Simulation summary

r2SCAN molecular dynamics gives a knocked-on germanium atom in Ge in #227 (struck atom bonded to 4 Ge, 20.6 eV transferred, single event, 144 atoms per cell, 0 K, initial momentum along [-1 0.19 0], 47° off the direction to a bonded atom, Ge lying 4.5 Å downrange at a lateral offset of 1.5 Å) a potential energy increase ΔU with respect to the ideal lattice after 5.9 fs of 1.05 eV, a potential energy increase ΔU with respect to the ideal lattice after 9.04 fs of 2.27 eV, a potential energy increase ΔU with respect to the ideal lattice after 12.3 fs of 3.65 eV, a potential energy increase ΔU with respect to the ideal lattice after 17.47 fs of 5.28 eV, a potential energy increase ΔU with respect to the ideal lattice after 26.73 fs of 5.75 eV and a potential energy increase ΔU with respect to the ideal lattice after 40.26 fs of 6.81 eV.
r2SCAN molecular dynamics gives a recoiling C atom in SiC in F-43m (bonded to 4 Si, 184-atom cell at 0 K, kicked about 3° off [100], 52° from pointing at a bonded neighbour, on a line that passes 0.2 Å from the C atom 4.3 Å ahead, one trajectory after a recoil of 18.8 eV) a potential energy increase ΔU with respect to the ideal lattice after 23.91 fs of 15.60 eV, a potential energy increase ΔU with respect to the ideal lattice after 37.59 fs of 15.65 eV, a potential energy increase ΔU with respect to the ideal lattice after 53.7 fs of 16.72 eV, a potential energy increase ΔU with respect to the ideal lattice after 82.95 fs of 14.86 eV, a potential energy increase ΔU with respect to the ideal lattice after 120.18 fs of 15.63 eV and a potential energy increase ΔU with respect to the ideal lattice after 181.91 fs of 15.17 eV.
r2SCAN meta-GGA gives a knocked-on nitrogen atom in N₄Si₃ (β-Si3N4 structure, on a threefold axis, bonded to 3 Si, 182-atom cell at 0 K, kicked along [-0.81 1 -0.19 -0.42], 18° from pointing at a bonded neighbour, on a line that passes 0.6 Å from the Si atom 1.6 Å ahead, one trajectory after a recoil of 32.6 eV) (remark: not checked against measurements) a trajectory's peak potential energy above that of the defect-free crystal of 26.19 eV.
r2SCAN meta-GGA predicts that a knocked-on oxygen atom in Al₂O₃ (corundum structure, PKA coordinated by 4 Al, 190-atom supercell, T = 0 K, recoil direction about 3° from [112̄0] and 24° from the direction to a bonded neighbor, impact parameter 0.2 Å with the O atom 4.8 Å ahead, single trajectory at a PKA energy of 42.8 eV) (remark: not checked against measurements) has a trajectory's peak potential energy above that of the defect-free crystal of 30.37 eV.
r2SCAN molecular dynamics predicts that a knocked-on aluminum atom in AlN in #186 (WZ, 4 bonds to N, 192-atom cell, 0 K, knock-on ≈3° off [112̄0], 33° from head-on with a bonded atom, impact parameter b = 0.2 Å to Al 3.1 Å ahead, E_PKA = 61.6 eV, single run) has a potential energy increase ΔU with respect to the ideal lattice after 3.22 fs of 6.49 eV, a potential energy increase ΔU with respect to the ideal lattice after 4.87 fs of 13.13 eV, a potential energy increase ΔU with respect to the ideal lattice after 7.24 fs of 15.35 eV, a potential energy increase ΔU with respect to the ideal lattice after 10.62 fs of 23.99 eV, a potential energy increase ΔU with respect to the ideal lattice after 16.82 fs of 26.06 eV and a potential energy increase ΔU with respect to the ideal lattice after 24.48 fs of 28.03 eV.
PBEsol on r2SCAN geometries predicts that a knocked-on magnesium atom in MgO in #225 (PKA coordinated by 6 O, 184-atom supercell, 0 K, recoil about 3° off [110] and 43° from the direction to a bonded neighbor, impact parameter 0.1 Å with the Mg atom 3.0 Å ahead, single trajectory, PKA energy 35.7 eV) (remark: not checked against measurements) has a trajectory's peak potential energy above that of the defect-free crystal of 21.66 eV.
PBEsol on r2SCAN geometries gives a knocked-on silicon atom in Si in #227 (struck atom bonded to 4 Si, 35.7 eV transferred, single event, 144 atoms per cell, 0 K, initial momentum along [-1 -0.52 -0.09], 43° off the direction to a bonded atom, Si lying 3.7 Å downrange at a lateral offset of 1.2 Å) (remark: not checked against measurements) a trajectory's peak potential energy above that of the defect-free crystal of 22.58 eV.
r2SCAN meta-GGA predicts that a knocked-on oxygen atom in HfO₂ (monoclinic baddeleyite structure, axes a < b < c, β = 99°, bonded to 3 Hf, 192-atom cell at 0 K, kicked about 3° off the line of one of its bonds, away from that neighbour, 33° from pointing at a bonded neighbour, 112° from the c axis, on a line that passes 1.0 Å from the O atom 2.3 Å ahead, one trajectory after a recoil of 29.7 eV) (remark: not checked against measurements) has a trajectory's peak potential energy above that of the defect-free crystal of 21.47 eV.
PBEsol on r2SCAN geometries gives a recoiling Si atom in SiGe in F-43m (bonded to 4 Ge, 144-atom cell at 0 K, kicked along [-1 1 0.2], 43° from pointing at a bonded neighbour, on a line that passes 0.5 Å from the Si atom 3.9 Å ahead, one trajectory after a recoil of 11.9 eV) (remark: not checked against measurements) a trajectory's peak potential energy above that of the defect-free crystal of 8.55 eV.
r2SCAN molecular dynamics predicts that a recoiling C atom in C in Fd-3m (bonded to 4 C, 184-atom cell at 0 K, kicked along [-1 0.19 0], 47° from pointing at a bonded neighbour, on a line that passes 0.7 Å from the C atom 3.5 Å ahead, one trajectory after a recoil of 35.7 eV) has a potential energy increase ΔU with respect to the ideal lattice after 25.63 fs of 27.09 eV, a potential energy increase ΔU with respect to the ideal lattice after 36.48 fs of 26.91 eV, a potential energy increase ΔU with respect to the ideal lattice after 54.87 fs of 28.27 eV, a potential energy increase ΔU with respect to the ideal lattice after 81.53 fs of 26.23 eV and a potential energy increase ΔU with respect to the ideal lattice after 122.29 fs of 26.79 eV.
HSE06 on r2SCAN geometries gives a knocked-on silicon atom in O₂Si (α-quartz structure, bonded to 4 O, 180-atom cell at 0 K, kicked about 3° off the line of one of its bonds, away from that neighbour, 66° from pointing at a bonded neighbour, 68° from the c axis, on a line that passes 1.4 Å from the Si atom 4.7 Å ahead, one trajectory after a recoil of 39.1 eV) (remark: not checked against measurements) a trajectory's peak potential energy above that of the defect-free crystal of 32.93 eV.
r2SCAN meta-GGA gives a recoiling As atom in GaAs in F-43m (bonded to 4 Ga, 144-atom cell at 0 K, kicked along [-0.08 -1 -0.75], 33° from pointing at a bonded neighbour, on a line that passes 0.6 Å from the As atom 4.0 Å ahead, one trajectory after a recoil of 24.8 eV) (remark: not checked against measurements) a trajectory's peak potential energy above that of the defect-free crystal of 19.32 eV.